{"compound": "tetragonal MoSi2(110) surface (Mo/Si-terminated) containing one F-on-Si point defect at a depth of 4.5 Å", "method": "BEEF-vdW on rescaled rev-vdW-DF2 geometries", "remark": "the same calculation in rev-vdW-DF2 missed its lab check on pure metals", "formation energy of substitutional F on the Si site relative to HF(g) − 1/2 H2(g) and Si(s) [eV]": 3.49}
{"compound": "TaF5 on Si(100)(2×1) with a single OH and a single H on each dimer, the OH groups aligned on one side of the row", "system": "undissociated, 0.85 molecules/nm²", "method": "r2SCAN+rVV10", "adsorbate charge state from Bader charge analysis (net charge, electron gain negative) [e]": -0.14, "adsorption-induced vacuum level shift [eV]": 0.72}
{"compound": "gas-phase reaction BMe2(acac) → BMe2 + acac", "system": "acac: acetylacetonato", "method": "r2SCAN-D4//PBE0-D3(BJ)", "remark": "not checked against measurements", "bond strength as the dissociation enthalpy at T = 298 K [kJ mol⁻¹]": 524.7}
{"compound": "the aqueous equilibrium [Fe(H2O)6]³⁺ + C4H5NO4²⁻ ⇌ [Fe(C4H5NO4)(H2O)3]⁺ + 3 H2O", "system": "ligand, in any protonation state: L-aspartate", "method": "r2SCAN-D4/SMD//B3LYP-D4 with 12 explicit outer waters", "remark": "the same calculation in ωB97M-V/SMD missed its lab check; the method's mean absolute error on like measurements is 1.9 log units", "log10 of the complex formation constant at 25 °C": 15.8}
{"compound": "amorphous SiO2 with 4.1 OH per 100 Å² of surface", "system": "reaction O-H* + HfCp(NMe2)3 → O-Hf(C5H5)(NMe2)2* + HNMe2 (HfCp(NMe2)3 = (cyclopentadienyl)tris(dimethylamido)hafnium) at a full inhibitor layer of 1,2,4-triazole (bound by triazole + OH* → C2H2N3* + H2O; 3.4 per nm²), supercell area of 1.45 nm²", "method": "ωB97M-V//r2SCAN+rVV10", "remark": "not checked against measurements; one patch of a glass that a learned potential made; the slab has a lower form", "ΔE_rxn (separated reactants → separated products) [eV]": -0.29}
{"compound": "SnCl4⁻(g) → SnCl3(g) + Cl⁻(g)", "method": "ωB97M-V//ωB97X-D3(BJ)", "remark": "not checked against measurements", "reaction energy for dissociation at 0 K [eV]": 2.40}
{"compound": "pristine NiSi(010) in the Pnma setting with b as the smallest lattice parameter", "system": "C atom (in C3H5O; bonded to 2 H and 2 C) of reacted EtCOOH (split into C3H5O (on Ni and Si) and OH (on Si)), adsorption density 0.89 nm⁻²", "method": "RPBE ΔSCF on r2SCAN+rVV10 geometries", "remark": "not checked against measurements; the thin slab distorts; the surface is metastable, as it has a lower form; other products may be lower", "core-level C 1s binding-energy shift (relative to C bonded to 2 H and 2 C in gaseous EtCOOH, after adding the adsorbate-free surface's work function) [eV]": -2.41}
{"compound": "InGaZnO4 in a low-density amorphous state at 5.24 g/cm³", "system": "Zn atom (bonded to 4 O; 1.95 Å from the defect) at an O vacancy (charge +2; the missing O was bonded to 2 In, 1 Ga and 1 Zn; nearest metals Zn at 1.9 Å, Ga at 2.0 Å, In at 2.3 Å, In at 3.1 Å and In at 3.6 Å)", "method": "LAK on r2SCAN geometries", "remark": "such values missed their lab check; a learned potential made the glass; includes a lasting rearrangement of the glass", "⁶⁷Zn quadrupole coupling constant (C_Q) [MHz]": 28.5}